Calculated properties

Crystal	Space group	Theory	Result
IrN$_{2}$Cl$_{4}$	P$\bar{1}$	r2SCAN+rVV10	NN N–N separation 1.09 Å; NN Ir–Cl separation 2.28 Å
MnPuCl$_{6}$	C2/m	r2SCAN+U+rVV10	magnetization M 0.00 Bohr magnetons per atom
Th$_{2}$AmO$_{6}$	P$\bar{3}$m1	DFT-r2SCAN	splitting between the top valence band and the next same-spin band 0.15 eV
InGaWO$_{6}$	P$\bar{3}$1c	DFT-r2SCAN	V$_{zz}$(In) -0.172 ×10²¹ V/m²; EFG asymmetry parameter η at the In site 0.00; size of the In NMR quadrupolar coupling C$_{Q}$ 3.20 MHz; highest zero-field quadrupole resonance frequency of the In nuclei 0.534 MHz; V$_{zz}$(Ga) 0.70 ×10²¹ V/m²; EFG asymmetry parameter η at the Ga site 0.00